Computed values

compound, case, method, remark, result
elementary step O2* → 2O* on the Rh(100) surface, -, rev-vdW-DF2, this method missed its lab check; it probably has a faster way to split; the saddle is mainly another motion than the bond's breaking, activation barrier relative to the adsorbed reactant 0.05 eV; transition-state energy referenced to the vapour-phase reactant -1.89 eV
splitting of surface-bound Ir(C2H4)(acac) into Ir(C2H4)* and acac* at Ir(100), acac: acetylacetonate, r²SCAN+rVV10//rev-vdW-DF2, the same calculation in rev-vdW-DF2 missed its lab check; the saddle is mainly another motion than the bond's breaking, activation barrier relative to the adsorbed reactant 0.28 eV
"*CH3CH(CH3)OH → *CH3CH(CH2)OH + *H on N(CH3)2*-precovered Mo(110), 4.5 N(CH3)2* nm⁻²", cell cross-section 1.12 nm^2, rev-vdW-DF2, "this method missed its lab check on clean surfaces' barriers; the layer rearranges into a higher form than its reference, and a lower one may exist", activation barrier relative to the adsorbed reactant 1.00 eV; transition-state energy referenced to the vapour-phase reactant 0.67 eV
reaction Ru(dmpd)2* → Ru(dmpd)* + dmpd* on Ru(10-15) precovered with 1.2 dmpd per nm², "1.69 nm² cell, dmpd: 2,4-dimethylpentadienyl", RPBE//rev-vdW-DF2, "an adsorbed state may be short-lived; a lower path may have been missed; the saddle is mainly another motion than the bond's breaking; DFT didn't follow the whole path; the reactant is unbound in this method, so this means little", activation barrier relative to the adsorbed reactant 0.13 eV